Simulation summary

Formula	Symmetry	System	Method	Theoretical Eg [eV]
HfNi2Si2	I4/mmm	+1.5% uniaxial strain along [100]	DFT-LDA	0.00
W2Cu5Pt7Pd2	#121	-	DFT (r2SCAN)	0.00